Calculated properties

1. Ni3Ga2Al [Cmmm]: DFT-r2SCAN ΔH_f -0.47 eV/atom
2. NbVB3 [Cmcm]: DFT-r2SCAN ΔH_f -0.82 eV/atom
3. MnIr5 [P2/m, No. 10]: DFT-r2SCAN ΔH_f -0.16 eV/atom
4. BiCu15CdZn8Ge7S32 [P1, No. 1]: r2SCANh ΔH_f -0.59 eV/atom
5. WPt2 [P63/mmc]: DFT-r2SCAN ΔH_f -0.15 eV/atom
6. AgCuZnGeSe4 [I-4, No. 82]: DFT-HSE06 ΔH_f -0.47 eV/atom
7. Ni20Ga3B6 [Fm-3m]: DFT-r2SCAN ΔH_f -0.32 eV/atom
8. Ni8O7 [Fm-3m]: DFT-r2SCAN ΔH_f -1.00 eV/atom
9. CuHgBeAlTe4 [I-4, No. 82]: DFT-r2SCAN ΔH_f -0.36 eV/atom
10. LuAl3C3 [R3m, No. 160]: DFT-r2SCAN ΔH_f -0.46 eV/atom
11. Mn9Cu2Al5 [P4mm]: DFT-r2SCAN ΔH_f -0.22 eV/atom
12. Re3B [P6322, No. 182]: DFT-r2SCAN ΔH_f 0.03 eV/atom
13. Ta5W17GeBi [I4mm, No. 107]: DFT-r2SCAN ΔH_f -0.03 eV/atom
14. MgMoTeO6 [P21212, No. 18]: r2SCAN+rVV10 ΔH_f -2.05 eV/atom
15. ZrTa2S7 [P21/m, No. 11]: r2SCAN+rVV10 ΔH_f -1.27 eV/atom
16. Rb8Mo3O12(AsO4) [P-1, No. 2]: DFT-r2SCAN ΔH_f -2.09 eV/atom